First-principles data

hydroxylated monoclinic HfO2(-111), with 2.3 terminal OH and 2.3 bridging OH per nm², band of the bend of OH bonded to Hf (one mode per cell) at the reacting site before the step O-H* + HfCl4 → O-HfCl3* + HCl, 1.3 nm² cell by r²SCAN+rVV10 => participation of the named motion in the band 78 %